First-principles data

| crystal | space group | functional | largest principal plasma frequency [eV] | plasma frequency ratio (largest/intermediate) |
|---|---|---|---|---|
| ThAl3 intermetallic | #194 | r2SCAN+rVV10 | 5.17 | 1.2 |
| Mo4S8I | P2/m | r2SCAN+rVV10 | 3.74 | 3.5 |
| La2MgSi2 (lanthanum magnesium silicide) | #127 | r2SCAN+rVV10 | 2.46 | 1.1 |
| Th2Al intermetallic | #140 | r2SCAN+rVV10 | 4.92 | 1.4 |
| NaBaGe2 (sodium barium germanide) | #62 | r2SCAN+rVV10 | 3.13 | 1.9 |
| LiBa3N (lithium barium nitride) | #194 | r2SCAN+rVV10 | 2.70 | 1.0 |
| Ca2InN (calcium indium nitride) | #63 | r2SCAN+rVV10 | 3.96 | 1.4 |
| Na2BaNiSi3 (sodium barium nickel silicide) | #63 | r2SCAN+rVV10 | 4.47 | 1.7 |
| Cs2Pd3Bi3 | P-6m2 | r2SCAN+rVV10 | 4.21 | 3.1 |
| CaPd5 intermetallic | #191 | r2SCAN+rVV10 | 5.75 | 1.3 |
| Cs2PdSn6 intermetallic | #189 | r2SCAN+rVV10 | 4.87 | 4.8 |
| PrRh2IrB2 (praseodymium rhodium iridium boride) | #180 | r2SCAN+rVV10 | 7.07 | 2.4 |
| BaSi6 | Cmcm | r2SCAN+rVV10 | 6.73 | 2.6 |
| Pr2Rh2Cd intermetallic | #127 | r2SCAN+rVV10 | 3.76 | 1.7 |
| Cs2Mo3As3 (cesium molybdenum arsenide) | #187 | r2SCAN+rVV10 | 2.47 | 4.1 |
| BaMo3As3 (barium molybdenum arsenide) | #176 | r2SCAN+rVV10 | 2.46 | 1.7 |
| Ca2La3Ge3 (calcium lanthanum germanide) | #193 | r2SCAN+rVV10 | 1.38 | 1.2 |
| TiP-type ZrAs | #194 | r2SCAN+rVV10 | 3.23 | 1.0 |
| Pr2Rh3Ge (praseodymium rhodium germanide) | #166 | r2SCAN+rVV10 | 5.56 | 1.4 |
| CaPdN | P4/mmm | r2SCAN+rVV10 | 2.36 | 1.0 |
| Lu4TcTe2 (lutetium technetium telluride) | #140 | r2SCAN+rVV10 | 3.17 | 3.5 |
| BaCu8As4 | I4/m | r2SCAN+rVV10 | 4.45 | 1.8 |
| La3ZrSb5 (lanthanum zirconium antimonide) | #193 | r2SCAN+rVV10 | 4.64 | 2.6 |
| ZrCoSn | P-62m | r2SCAN+rVV10 | 2.85 | 3.3 |
| Y2AgHg3 intermetallic | #25 | r2SCAN+rVV10 | 5.75 | 1.5 |
| Cs2PtGe (cesium platinum germanide) | #63 | r2SCAN+rVV10 | 2.09 | 2.5 |
| AuTe2I | Pmma | r2SCAN+rVV10 | 1.48 | 1.1 |
| Cs2Ni3As3 | P-6m2 | r2SCAN+rVV10 | 4.48 | 6.4 |
| Li4B3C | #164 | r2SCAN+rVV10 | 9.09 | 3.2 |
| Cs3Tl5 intermetallic | #160 | r2SCAN+rVV10 | 1.64 | 1.0 |
| VP2 (vanadium phosphide) | #12 | r2SCAN+rVV10 | 1.57 | 1.7 |
| RbCu4S3 (rubidium copper sulfide) | #63 | r2SCAN+rVV10 | 3.52 | 3.1 |